Simulation summary

## TlMnCl3 [Pnma]
r2SCAN+U+rVV10 and HSE06 results
high-frequency relative permittivity: 3.82
lattice contribution to the permittivity ε_latt: 8.32
refraction index: 1.95
optical anisotropy Δn: 0.023
reflectance in the transparent region below the gap: 0.104
clamped-ion polarisability: 14.2 Å³ per formula unit
experiment: TlMnCl3 (G0, cubic perovskite, Pm-3m): refractive index = 1.9527 (at 546.1 nm, 337 K)

## Mg4CdS5 [P3m1, no. 156]
hybrid DFT (HSE06) results
high-frequency relative permittivity: 3.99
refraction index: 2.00
optical anisotropy Δn: 0.015
reflectance in the transparent region below the gap: 0.111
clamped-ion polarisability: 27.7 Å³ per formula unit

## ThSe2 [Pnma, no. 62]
hybrid DFT (HSE06) results
high-frequency relative permittivity: 9.34
refraction index: 3.06
optical anisotropy Δn: 0.008
reflectance in the transparent region below the gap: 0.257
clamped-ion polarisability: 13.4 Å³ per formula unit

## Y2Si3O3N4 [P-421m]
hybrid DFT (HSE06) results
high-frequency relative permittivity: 4.01
refraction index: 2.00
optical anisotropy Δn: 0.005
reflectance in the transparent region below the gap: 0.112
clamped-ion polarisability: 16.9 Å³ per formula unit

## MgCd2Te3 [Cc, no. 9]
r2SCAN and r2SCAN+rVV10 results
high-frequency relative permittivity: 6.44
lattice contribution to the permittivity ε_latt: 2.73
refraction index: 2.54
optical anisotropy Δn: 0.006
reflectance in the transparent region below the gap: 0.189
clamped-ion polarisability: 31.6 Å³ per formula unit

## Ni2FeGeO6 [P1, no. 1]
r2SCAN+U and HSE06 results
high-frequency relative permittivity: 5.88
lattice contribution to the permittivity ε_latt: 8.19
refraction index: 2.42
optical anisotropy Δn: 0.314
reflectance in the transparent region below the gap: 0.173
clamped-ion polarisability: 14.2 Å³ per formula unit

## Sr6As3P [P21/c, no. 14]
r2SCAN and r2SCAN+rVV10 results
remark: has imaginary modes
high-frequency relative permittivity: 6.93
refraction index: 2.63
optical anisotropy Δn: 0.048
reflectance in the transparent region below the gap: 0.202
clamped-ion polarisability: 54.2 Å³ per formula unit
highest polar longitudinal optical phonon frequency: 282 cm^-1

## CdI2-type GeI2
r2SCAN and r2SCAN+rVV10 results
high-frequency relative permittivity: 7.36
lattice contribution to the permittivity ε_latt: 35.1
refraction index: 2.71
optical anisotropy Δn: 0.589
reflectance in the transparent region below the gap: 0.213
clamped-ion polarisability: 17.3 Å³ per formula unit

## GaAl3As4 [P-43m, no. 215]
DFT (r2SCAN) results
high-frequency relative permittivity: 8.95
lattice contribution to the permittivity ε_latt: 2.02
refraction index: 2.99
optical anisotropy Δn: 0.000
reflectance in the transparent region below the gap: 0.249
clamped-ion polarisability: 31.7 Å³ per formula unit
experiment: Al0.75Ga0.25As (alloy, F-43m): refractive index = 3.027 (film, at 1550 nm, m-line grating coupling)

## La2TiVS6 [P21/c, no. 14]
hybrid DFT (HSE06) results
high-frequency relative permittivity: 9.12
refraction index: 3.02
optical anisotropy Δn: 0.140
reflectance in the transparent region below the gap: 0.252
clamped-ion polarisability: 36.8 Å³ per formula unit

## CaCu2F8 [I422, no. 97]
DFT (r2SCAN) results
high-frequency relative permittivity: 2.64
lattice contribution to the permittivity ε_latt: 2.44
refraction index: 1.62
optical anisotropy Δn: 0.078
reflectance in the transparent region below the gap: 0.057
clamped-ion polarisability: 12.2 Å³ per formula unit

## Er2SiO4S [Cmce]
hybrid DFT (HSE06) results
high-frequency relative permittivity: 3.96
refraction index: 1.99
optical anisotropy Δn: 0.074
reflectance in the transparent region below the gap: 0.109
clamped-ion polarisability: 13.1 Å³ per formula unit